- reaction Ni(CH2CHCH2)(Cp)* + H* → Ni(Cp)* + CH3CHCH2* on Ni-terminated δ-Ni2Si(100) (axes b < a < c) precovered with 7.6 H per nm², 1.05 nm² cell: harmonic transition-state theory on rev-vdW-DF2 (remark: this method missed its lab check on clean surfaces' barriers; the layer rearranges into a higher form than its reference, and a lower one may exist; an adsorbate's ring lies on the surface, and has nearly left its metal; the barrier may be too low, as DFT didn't follow the whole path; DFT didn't follow the whole path; may be too fast, as any rise to the separated fragments isn't counted) log10 of the site-normalized forward rate constant in s⁻¹ at unit coverages, 200 °C 4.9, log10 of the site-normalized forward rate constant in s⁻¹ at unit coverages, 300 °C 6.3, log10 of the site-normalized forward rate constant in s⁻¹ at unit coverages, 400 °C 7.3
- cleavage of SiH$_{3}$N(CH$_{3}$)$_{2}$* into SiH$_{2}$N(CH$_{3}$)$_{2}$* + H* on a NiSi$_{2}$(111) slab terminated by Si and pre-covered by 7.8 CO per nm², 1.15 nm² cell: harmonic transition-state theory on rev-vdW-DF2 (remark: this method missed its lab check on clean surfaces' barriers; the surface itself rearranges; an adsorbed state may be short-lived; the layer has a lower arrangement that the search missed; the layer is metastable; may be too fast, as any rise to the separated fragments isn't counted) log₁₀ of the forward rate constant k$_{f}$ (s⁻¹) at 200 °C 4.2, log₁₀ of the forward rate constant k$_{f}$ (s⁻¹) at 300 °C 5.7, log₁₀ of the forward rate constant k$_{f}$ (s⁻¹) at 400 °C 6.8
- surface reaction CoH(PF$_{3}$)$_{4}$(ads) → Co(PF$_{3}$)$_{4}$(ads) + H(ads) on Co/Si-terminated CoSi(100) with 14.1 Si adatoms per nm², 1.56 nm² cell: harmonic transition-state theory on optB88-vdW//rev-vdW-DF2 (remark: the same calculation in rev-vdW-DF2 missed its lab check on clean surfaces' barriers; the surface itself rearranges; may be too fast, as any rise to the separated fragments isn't counted) log₁₀ of the forward rate constant k$_{f}$ (s⁻¹) at 200 °C 12.5, log₁₀ of the forward rate constant k$_{f}$ (s⁻¹) at 300 °C 12.6, log₁₀ of the forward rate constant k$_{f}$ (s⁻¹) at 400 °C 12.7, log10 of the reaction probability per incident gas molecule at 300 °C 0.0
- the reaction CH3C(CH2)NH2* → CH3C(CH)NH2* + H* on Al/Cu-terminated θ-CuAl2(101): harmonic transition-state theory on r²SCAN+rVV10//rev-vdW-DF2 (remark: the same calculation in rev-vdW-DF2 missed its lab check on barriers) log₁₀ of the forward rate constant k$_{f}$ (s⁻¹) at 200 °C 3.4, log₁₀ of the forward rate constant k$_{f}$ (s⁻¹) at 300 °C 5.2, log₁₀ of the forward rate constant k$_{f}$ (s⁻¹) at 400 °C 6.4, log₁₀(k_−1/s⁻¹), reverse step, per site with θ = 1 for each reacting adsorbate, T = 300 °C 3.6, log10 of the reaction probability per incident gas molecule at 300 °C -1.7
- the reaction Rh(acac)* + H* → Rh* + Hacac* on Rh(100), Hacac: acetylacetone (enol), acac: acetylacetonate: harmonic transition-state theory on rev-vdW-DF2 (remark: this method missed its lab check on barriers) log10 of the site-normalized forward rate constant in s⁻¹ at unit coverages, 200 °C 1.0, log10 of the site-normalized forward rate constant in s⁻¹ at unit coverages, 300 °C 3.2, log10 of the site-normalized forward rate constant in s⁻¹ at unit coverages, 400 °C 4.7, log₁₀(k_−1/s⁻¹), reverse step, per site with θ = 1 for each reacting adsorbate, T = 300 °C 5.5
- reaction C2H6* → 2 CH3* on Al-terminated D023-ZrAl3(110): harmonic transition-state theory on r²SCAN+rVV10//rev-vdW-DF2 (remark: the same calculation in rev-vdW-DF2 missed its lab check on barriers) log₁₀ of the forward rate constant k$_{f}$ (s⁻¹) at 200 °C -16.2, log₁₀ of the forward rate constant k$_{f}$ (s⁻¹) at 300 °C -11.3, log₁₀ of the forward rate constant k$_{f}$ (s⁻¹) at 400 °C -7.9, log₁₀(k_−1/s⁻¹), reverse step, per site with θ = 1 for each reacting adsorbate, T = 300 °C -11.8, log10 of the reaction probability per incident gas molecule at 300 °C -23.3
- cleavage of SiH$_{2}$Cl$_{2}$* into SiH$_{2}$Cl* + Cl* on a TaSi$_{2}$(10$\bar{1}$2) slab terminated by Si and pre-covered by 3.9 N(CH$_{3}$)$_{2}$ per nm², 1.53 nm² cell: harmonic transition-state theory on RPBE//rev-vdW-DF2 (remark: an adsorbed state may be short-lived; it may split as it lands; the layer rearranges into a higher form than its reference, and a lower one may exist; further bonds break past the saddle; the reactant is unbound in this method, so this means little) log₁₀ of the forward rate constant k$_{f}$ (s⁻¹) at 200 °C -6.3, log₁₀ of the forward rate constant k$_{f}$ (s⁻¹) at 300 °C -3.3, log₁₀ of the forward rate constant k$_{f}$ (s⁻¹) at 400 °C -1.2
- reaction Ir(Me-amd)(CO)2* → Ir(CH3NC(CH3)NCH2)(CO)2* + H* on Ir(111) precovered with 1.9 Me-amd per nm², 1.61 nm² cell, Me-amd: N,N'-dimethylacetamidinate: harmonic transition-state theory on RPBE//rev-vdW-DF2 (remark: may be too fast, as any rise to the separated fragments isn't counted; the reactant is unbound in this method, so this means little) log₁₀ of the forward rate constant k$_{f}$ (s⁻¹) at 200 °C 7.3, log₁₀ of the forward rate constant k$_{f}$ (s⁻¹) at 300 °C 8.3, log₁₀ of the forward rate constant k$_{f}$ (s⁻¹) at 400 °C 9.0
- the reaction Mo(C6H6)* → Mo* + C6H6* on Mo(110): harmonic transition-state theory on r²SCAN+rVV10//rev-vdW-DF2 (remark: the same calculation in rev-vdW-DF2 missed its lab check on barriers; an adsorbate's ring lies on the surface, and has nearly left its metal) log₁₀ of the forward rate constant k$_{f}$ (s⁻¹) at 200 °C 8.1, log₁₀ of the forward rate constant k$_{f}$ (s⁻¹) at 300 °C 9.0, log₁₀ of the forward rate constant k$_{f}$ (s⁻¹) at 400 °C 9.6
- cleavage of SiCl$_{4}$* into SiCl$_{3}$* + Cl* on a CoSi$_{2}$(111) slab terminated by Si and pre-covered by 6.3 CH$_{2}$CHCH$_{2}$ per nm², 1.12 nm² cell: harmonic transition-state theory on rev-vdW-DF2 (remark: this method missed its lab check on clean surfaces' barriers; the surface itself rearranges; the barrier may be too high, as the path starts above the reactants' lowest state; the layer rearranges into a higher form than its reference, and a lower one may exist; the search may have missed a lower arrangement of the layer; the barrier may be too low, as DFT didn't follow the whole path; may be too fast, as any rise to the separated fragments isn't counted) log₁₀ of the forward rate constant k$_{f}$ (s⁻¹) at 200 °C -12.4, log₁₀ of the forward rate constant k$_{f}$ (s⁻¹) at 300 °C -8.0, log₁₀ of the forward rate constant k$_{f}$ (s⁻¹) at 400 °C -4.9
- reaction Ru(Me-amd)2(CO)2* → Ru(Me-amd)2(CO)* + CO* on Ru(0001) precovered with 1.9 Me-amd per nm², 1.59 nm² cell, Me-amd: N,N'-dimethylacetamidinate: harmonic transition-state theory on r²SCAN+rVV10//rev-vdW-DF2 (remark: the same calculation in rev-vdW-DF2 missed its lab check on clean surfaces' barriers; no saddle, as the path falls straight to the products; may be too fast, as any rise to the separated fragments isn't counted) log₁₀ of the forward rate constant k$_{f}$ (s⁻¹) at 200 °C 13.0, log₁₀ of the forward rate constant k$_{f}$ (s⁻¹) at 300 °C 13.0, log₁₀ of the forward rate constant k$_{f}$ (s⁻¹) at 400 °C 13.0, log10 γ (reaction probability per gas-phase collision with the surface, no blocking by the layer, 300 °C) 0.0
- the reaction AlCpI2* → AlI2* + (Cp)* on Al-terminated Ni2Al3(10-11): harmonic transition-state theory on rev-vdW-DF2 (remark: this method missed its lab check on barriers; an adsorbate's ring lies on the surface, and has nearly left its metal) log₁₀ of the forward rate constant k$_{f}$ (s⁻¹) at 200 °C 7.3, log₁₀ of the forward rate constant k$_{f}$ (s⁻¹) at 300 °C 8.3, log₁₀ of the forward rate constant k$_{f}$ (s⁻¹) at 400 °C 9.0
- the reaction SiH4* → SiH3* + H* on Si-terminated PtSi(011) (axes b < a < c) precovered with 3.8 CH2CHCH2 per nm², 1.58 nm² cell: harmonic transition-state theory on optB88-vdW//rev-vdW-DF2 (remark: the same calculation in rev-vdW-DF2 missed its lab check on clean surfaces' barriers; the barrier may be too low, as DFT didn't follow the whole path) log₁₀ of the forward rate constant k$_{f}$ (s⁻¹) at 200 °C 3.1, log₁₀ of the forward rate constant k$_{f}$ (s⁻¹) at 300 °C 4.3, log₁₀ of the forward rate constant k$_{f}$ (s⁻¹) at 400 °C 5.2, log₁₀(k_−1/s⁻¹), reverse step, per site with θ = 1 for each reacting adsorbate, T = 300 °C -0.2, log10 γ (reaction probability per gas-phase collision with the surface, no blocking by the layer, 300 °C) -6.6
- elementary step SiH$_{3}$Cl* → SiH$_{2}$Cl* + H* on the Ni/Si-terminated NiSi(111) surface precovered by 1.9 Me-amd nm⁻², 1.54 nm² cell, Me-amd: N,N'-dimethylacetamidinate: harmonic transition-state theory on r²SCAN+rVV10//rev-vdW-DF2 (remark: the same calculation in rev-vdW-DF2 missed its lab check on clean surfaces' barriers; an adsorbed state may be short-lived; the layer rearranges into a higher form than its reference, and a lower one may exist; the search may have missed a lower arrangement of the layer; the barrier may be too low, as DFT didn't follow the whole path; getting through the layer probably has a higher barrier) log₁₀ of the forward rate constant k$_{f}$ (s⁻¹) at 200 °C 11.6, log₁₀ of the forward rate constant k$_{f}$ (s⁻¹) at 300 °C 11.6, log₁₀ of the forward rate constant k$_{f}$ (s⁻¹) at 400 °C 11.6
- SiBrCl$_{2}$* → SiCl$_{2}$* + Br* elementary reaction on Si-terminated ZrSi$_{2}$ ((021) facet, axes c < a < b): harmonic transition-state theory on rev-vdW-DF2 (remark: this method missed its lab check on barriers) log₁₀ of the forward rate constant k$_{f}$ (s⁻¹) at 200 °C 9.8, log₁₀ of the forward rate constant k$_{f}$ (s⁻¹) at 300 °C 10.3, log₁₀ of the forward rate constant k$_{f}$ (s⁻¹) at 400 °C 10.6, log₁₀(k_−1/s⁻¹), reverse step, per site with θ = 1 for each reacting adsorbate, T = 300 °C 3.4
- the reaction Ti(N(CH3)2)2Cl2* → Ti(CH3NCH2)(N(CH3)2)Cl2* + H* on Si-terminated C54-TiSi2(111) precovered with 8.8 Cl per nm², 1.36 nm² cell: harmonic transition-state theory on RPBE//rev-vdW-DF2 (remark: the surface itself rearranges; the layer rearranges into a lower form than its reference; the barrier may be too high, as the path starts above the reactants' lowest state; counts from the reactant's rearranged layer; the top may be too high, as its layer is in a higher form than the reactant's; the search may have missed a lower arrangement of the layer; may include a further rebuilding of the surface; may be too fast, as any rise to the separated fragments isn't counted; the reactant is unbound in this method, so this means little) log₁₀ of the forward rate constant k$_{f}$ (s⁻¹) at 200 °C -10.4, log₁₀ of the forward rate constant k$_{f}$ (s⁻¹) at 300 °C -6.5, log₁₀ of the forward rate constant k$_{f}$ (s⁻¹) at 400 °C -3.7